The reaction O-H* + Ru(EtCp)2 → O-Ru(EtCp)* + EtCpH (Ru(EtCp)2 = bis(ethylcyclopentadienyl)ruthenium) on a-WO₃ with 4.1 OH/nm² (W native oxide model) (supercell area 1.46 nm², p_gas = 10 Pa) was studied in transition-state theory on r2SCAN+rVV10 (remark: this method missed its lab check on sticking probabilities; a lower path may exist; one patch of a glass that a learned potential made), where its log10(net TOF / s⁻¹) at 150 °C, without competing reactions equals -5.8, its log10(net TOF / s⁻¹) at 250 °C, without competing reactions equals -3.8, its log10(net TOF / s⁻¹) at 350 °C, without competing reactions equals -2.5 and its log10(net TOF / s⁻¹) at 450 °C, without competing reactions equals -1.6.

Within r2SCAN+rVV10, Al₀.₇₅Sc₀.₂₅N (wurtzite), O content 6.25% of anion sites, compensating cation vacancies 2.08% of cation sites (film orientation (0001), +3% biaxial strain, single quasi-random Al₃₅Sc₁₂N₄₅O₃ supercell, mono-domain) (remark: not checked against measurements) is found to have a piezoelectric stress constant e33 of 2.90 C/m², a piezoelectric stress constant e31 of -0.53 C/m², a piezoelectric stress constant e15 of -0.09 C/m² and a thin-film piezoelectric stress constant e31,f (clamped) of -2.44 C/m².

Within CCSD(T)//ωB97X-D3(BJ), the gas-phase reaction e + GeCl → Cl⁺ + Ge + 2e (remark: not checked against measurements; an atom's spin-orbit lowering may be too small) is found to have a thermochemical threshold at 0 K of 16.87 eV.

Within PBE0-D3(BJ)//ωB97X-D3(BJ), the gas-phase dissociative electron attachment e⁻ + ZrMe(OMe) → ZrMe⁻ + OCH3 (remark: not checked against measurements; a ground state's spin is unsure) is found to have a thermochemical threshold at 0 K of 4.24 eV.

Within PBEsol + Landauer transport, the CsCl-type RuAl Σ3 (111)[11̄0] symmetric tilt boundary with Cu replacing Ru (6.49 at/nm² of solute) (remark: the same calculation in r2SCAN missed its lab check on pure metals' clean boundaries; the solute hardly binds there; the solute's site lies off the boundary plane; may not be converged) is found to have an added area-specific resistance vs. the undoped boundary of -0.34 fΩ m², a resistance-area product of 1.15 fΩ m², an average reflection probability R of 61.6 % and a Landauer conductance per unit cross-sectional area of 0.5333 ×10¹⁵ S/m².

Within B2GP-PLYP-D3(BJ)//ωB97X-D3(BJ), the gas-phase dissociative ionization e⁻ + SnF4(PMe3) → SnF4 + PMe3⁺ + 2 e⁻ (remark: not checked against measurements) is found to have a thermochemical threshold at 0 K of 9.17 eV.

An O atom (bonded to 1 In and 2 Ga at 1.85 to 2.15 Å) in non-crystalline In–Ga–Zn oxide with [In]:[Ga]:[Zn] = 2:2:1 (undefected host, quenched structure no. 3) was studied in r²SCAN (remark: such values missed their lab check; a learned potential made the glass), where its ¹⁷O quadrupolar coupling constant C_Q equals 4.10 MHz and its quadrupole asymmetry parameter η equals 0.35.

the surface reaction Ti(N(CH₃)₂)(NH₃)(ads) → Ti(NH₃)(ads) + N(CH₃)₂(ads) on TiN(100) with mixed N/Ti termination was studied in harmonic transition-state theory on RPBE//rev-vdW-DF2 (remark: only an estimate, as no saddle converged), where its base-10 logarithm of the forward reaction rate constant in s⁻¹ at 200 °C equals 1.4, its base-10 logarithm of the forward reaction rate constant in s⁻¹ at 300 °C equals 3.2, its base-10 logarithm of the forward reaction rate constant in s⁻¹ at 400 °C equals 4.5 and its log₁₀(k_−1/s⁻¹), reverse step, per site with θ = 1 for each reacting adsorbate, T = 300 °C equals 12.0.

MoCl5 adsorbed on a full inhibitor layer of phenol (bound by phenol → C6H5O* + ½ H2; 2.6 per nm²) on bare Mo(110) (1.54 nm² cell) was studied in transition-state theory on r2SCAN+rVV10 (remark: not checked against measurements; each molecule is taken to wait as the bound ion; the adsorbed precursor is ionized, so this holds only at about one per cell; with estimated vibrations), where its Arrhenius activation energy of molecular desorption at 400 °C equals 1.52 eV, its log10(A_des / s⁻¹) for molecular desorption at 400 °C equals 16.8, its log10 of the molecular desorption rate constant in s⁻¹ at 250 °C equals 2.2, its log10 of the molecular desorption rate constant in s⁻¹ at 400 °C equals 5.5 and its log10 of the molecular desorption rate constant in s⁻¹ at 550 °C equals 7.5.

Within r²SCAN, a Ga atom (bonded to 6 O; to 5 O without the defect; 3.84 Å from the defect) at an O vacancy holding one H (charge -1; as H on metal; the missing O was bonded to 3 Ga; nearest metals Ga at 1.7 Å, Ga at 1.9 Å, Ga at 2.2 Å, Ga at 2.7 Å and Ga at 3.2 Å) in Ga₂O₃ in the amorphous state (remark: such values missed their lab check; a learned potential made the glass; metals trap two of the electrons, and in HSE06 such forms are almost never as stable as charge +1) is found to have a ⁷¹Ga C_Q of 28.6 MHz and a quadrupole asymmetry parameter η of 0.06.

a dangling bond on a Si atom bound to one other Si and two O atoms in the vicinity of the SiO₂ interface on (110) Si₀.₇₅Ge₀.₂₅ pseudomorphic to Si (1.4 Å into the amorphous SiO2 from interface 1, total charge 0, reaction: Si• + H2 → Si-H + H) was studied in r2SCAN + harmonic transition-state theory (remark: one path at one site in one model; the released atom ends up bonded, not free; only H's modes are counted; no tunnelling; the same calculation in HSE06 missed its lab check), where its ratio of forward rate constants for H and D, k_f(H)/k_f(D), at 125 °C equals 4.2, its ratio of forward rate constants for H and D, k_f(H)/k_f(D), at 400 °C equals 2.8, its reverse H/D kinetic isotope effect at 125 °C equals 2.9 and its reverse H/D kinetic isotope effect at 400 °C equals 1.9.

The reaction O-H* + SiH2I2 → O-SiHI2* + H2 (first ligand exchange) on α-cristobalite SiO2(101) with 4.9 single silanols per nm² (1.63 nm² cell) was studied in HSE06-D3(BJ)//r2SCAN+rVV10 with a CCSD(T) cluster correction (remark: r2SCAN+rVV10 missed its lab check on barriers), where its E(TS) − E(adsorbed reactants) equals 1.71 eV, its saddle-point energy relative to the reactant asymptote equals 1.00 eV, its reverse activation energy relative to the adsorbed products equals 2.47 eV and its overall activation energy (maximum energy increase from any state to any later state, including desorption) equals 1.71 eV.

Within PBEsol, polar orthorhombic (Pca21) ZrO2 with Sb on 18.8% of the cation sites and compensating vacancies on 4.69% of the O sites (stress-free, one quasi-random Zr26Sb6O61 cell, single domain, axis 1 the long one and 3 along the polarization as counted from fluorite) (remark: not checked against measurements) is found to have a piezoelectric stress constant e33 of -0.95 C/m², a piezoelectric stress constant e31 of -1.49 C/m², a piezoelectric stress constant e32 of -1.32 C/m², a piezoelectric stress constant e15 of -0.39 C/m² and a piezoelectric stress constant e24 of 0.49 C/m².

The reaction Hf* + F* + HBr(g) → HfBr* + HF(g) at a top Hf atom (originally bonded to already come out onto the surface, 6.3 Å from its site, and has 6 F) on HfO₂(1̄11) (monoclinic, fluorinated surface, 18.3 F/nm²) (restructured surface, 1.31 nm² supercell) was studied in r2SCAN+rVV10 (remark: not checked against measurements; the surface has many rebuilt forms, and lower ones may exist; the surface is metastable, as it has a lower form), where its reaction energy for uptake of the ligand equals 0.00 eV.

An O atom (bonded to 2 In, 1 Ga and 1 Zn; 2.68 Å from the defect) at interstitial H (charge -1; as H on metal; nearest metals In at 1.8 Å, Zn at 2.1 Å, In at 2.6 Å, Zn at 2.8 Å and In at 3.0 Å) in non-crystalline In–Ga–Zn oxide with [In]:[Ga]:[Zn] = 4:1:1 was studied in r²SCAN (remark: such values missed their lab check; a learned potential made the glass; usually not the lowest form at this charge), where its ¹⁷O quadrupolar coupling constant C_Q equals 2.81 MHz and its quadrupole asymmetry parameter η equals 0.76.

Within r²SCAN, polar orthorhombic (Pca21) ZrO2 with Ga on 3.12% of the cation sites and F on 1.56% of the anion sites (stress-free, one quasi-random Zr31GaO63F cell) (remark: not checked against measurements) is found to have a unit-cell edge length a of 5.292 Å, a lattice parameter b of 5.067 Å and a lattice constant c of 5.094 Å.